According to r²SCAN, cubic MnRu$_{3}$Si$_{4}$ [Im$\bar{3}$m] has a bulk modulus K of 273 GPa.
At the r²SCAN level, tetragonal Ta$_{2}$Ni$_{8}$Cu$_{2}$Zn$_{5}$Al$_{3}$ [P4/mmm] shows a bulk modulus K of 168 GPa.